Calculated properties

orthorhombic VMo2NiB3 (Cmcm, no. 63)
functional: r2SCAN+rVV10
spin polarisation of the current, negative for the minority spin: 0.0 %
root-mean-square Fermi velocity: 2.70 10⁵ m/s
lowest plasma frequency of any direction: 1.94 eV
resistivity times mean free path: 29.1 10⁻¹⁶ Ω m²
resistivity times mean free path, along the best axis: 23.9 10⁻¹⁶ Ω m²
resistivity times mean free path, along the worst axis: 38.2 10⁻¹⁶ Ω m²

tetragonal Y3Mg3RuCl (P4/nmm, no. 129)
functional: r2SCAN+rVV10
spin polarisation of the current, negative for the minority spin: 0.0 %
root-mean-square Fermi velocity: 4.38 10⁵ m/s
lowest plasma frequency of any direction: 0.35 eV
resistivity times mean free path: 30.0 10⁻¹⁶ Ω m²
resistivity times mean free path, along the best axis: 20.2 10⁻¹⁶ Ω m²
highest plasma frequency of any direction: 3.53 eV

ZrReSi (P-62m)
functional: PBE
spin polarisation of the current, negative for the minority spin: 0.0 %

Ca2Ga2As (P-3m1)
functional: r2SCAN
spin polarisation of the current, negative for the minority spin: 0.0 %
lowest plasma frequency of any direction: 1.86 eV
highest plasma frequency of any direction: 1.92 eV
resistivity times mean free path: 50.1 10⁻¹⁶ Ω m²
resistivity times mean free path, along the best axis: 45.3 10⁻¹⁶ Ω m²
resistivity times mean free path, along the worst axis: 63.8 10⁻¹⁶ Ω m²